Computed values

| crystal | symmetry | case | theory | result |
|---|---|---|---|---|
| Ga1 Pt1 Y2 | P21/m | - | r²SCAN | optical absorption per unit volume of a small spherical particle in water between 400 and 700 nm 27 μm²/μm³; optical absorption per unit volume of a small spherical particle in water between 700 and 1350 nm 5.9 μm²/μm³ |
| F1 O1 Y1 | Pbca | - | r2SCAN + SOC | VB spin splitting 0.00 meV; spin-splitting parameter α of the valence band 0.00 eV Å; conduction-band spin splitting 0.00 meV; CB spin-splitting coefficient α 0.00 eV Å |
| Ba1 P2 Pd4 Sn1 | P4/mmm | - | r²SCAN | ⟨V_Bader⟩(Ba) 26.5 Å^3; ⟨V_Bader⟩(Pd) 19.1 Å^3; ⟨V_Bader⟩(Sn) 18.7 Å^3; ⟨V_Bader⟩(P) 21.1 Å^3 |
| CaIr3Ge2 | P6/mmm | 193Ir Mössbauer spectrum | r²SCAN | iridium isomer shift referenced to metallic iridium -0.61 mm/s |
| N1 Sc1 Zr1 | P3m1 | - | r²SCAN | volume scaling exponent of the magnetic moment -1.21; hydrostatic bulk modulus 123 GPa |
| La1 Pd1 Pt2 | R-3m | - | r²SCAN | V/N 19 A^3/atom |
| Cl1 Ga1 O2 Sr1 | C2/m | - | r2SCAN shifted to the HSE06 gap | static refractive index n(0) 1.74; electronic part of the relative permittivity (ε_el) 3.04; 589 nm refractive index 1.77; birefringence Δn at long wavelengths 0.039; double refraction for 589 nm light 0.041; Abbe value 47 |
| Li2 Np1 Te3 | C2/m | - | r2SCAN+rVV10 shifted to the HSE06 gap | refractive index n for 589 nm light polarised at 16° to the c axis 2.73; refractive index at 589 nm for light polarized at 36° to a 3.00; n (E ∥ b, λ = 589 nm) 3.10 |